Calculated properties

Crystal; Space group; System; Theory; Remark; Result
L12 VRh₃; -; -; LDA; -; D(E) averaged from about 0.4 eV below to about 0.4 eV above EF 0.773 states/eV per atom
Hf₄CoAg(101) slab; P4/mmm; 9.1 Å film; HSE06; -; "D(E) averaged from about 0.2 eV below to about 0.2 eV above EF 0.618 states/eV per atom; spin polarization near EF 1.29 %"
V₅WRu₄(110) slab; P4/mmm; 6.3 Å film; HSE06; doubtful: it includes the strain energy of another functional's geometry; surface energy per unit area 2.8 J/m²
Sc₆InN₇; R3̄; neutral vacant scandium site (Vac_Sc), 28-atom cell, from the pure elements; PET-OMat-S (machine-learned potential); -; defect formation enthalpy ΔHf 8.9 eV
MgHgTe₂(100) slab; Pmn2₁; 4.6 Å film; HSE06; -; surface energy per unit area 0.2 J/m²
Ti₄CrCN₄; R3̄m; -; r2SCAN; -; "D(E) averaged from about 0.4 eV below to about 0.4 eV above EF 0.355 states/eV per atom; spin polarization near EF -13.25 %; largest local spin magnetic moment μ_spin 2.341 Bohr magnetons"
MnFe₂Ni(112̄0) slab; P3m1; 4.9 Å film; HSE06; -; computed bandgap energy 0.0 eV
CsVSSe₂; P1̄; -; HSE06; doubtful: the cell's symmetry or starting geometry may have kept it from a lower structure; largest local spin magnetic moment μ_spin 1.153 Bohr magnetons
Cd₅S₂Se₃(100) slab; I4̄m2; 4.2 Å film; SCAN+rVV10; -; computed bandgap energy 2.2 eV
Ta₂NbAg₆; R3̄m; -; PET-OMat-S (machine-learned potential); -; E_f 0.3 eV/atom
Pt₃Al; P4/mbm; rhodium substitutional on aluminum (Rh_Al), 1 in 8; rev-vdW-DF2; -; D(E) averaged from about 0.4 eV below to about 0.4 eV above EF 0.798 states/eV per atom
HfTaSn2S8; C2/m; Bi substituting for Sn, 1 in 4; HSE06+D3(BJ); -; D(E) averaged from about 0.4 eV below to about 0.4 eV above EF 0.231 states/eV per atom
Sr3ScRhO6; R-3c; In substituting for Sr, 1 in 12; r²SCAN+D3(BJ)-ATM; -; "net spin magnetization integrated over the cell 1 Bohr magnetons; largest local spin magnetic moment μ_spin 0.209 Bohr magnetons"
Ba4SnGe3O12; P1; -; SevenNet-0+D3(BJ) (machine-learned potential); -; bulk modulus K 50 GPa
In₄AlGaP₂Bi₄; C222; -; PBEsol; -; volume per atom 31 Å³/atom
K₂MgGeSe₄; I4̄2m; -; HSE06; -; E_f -1.1 eV/atom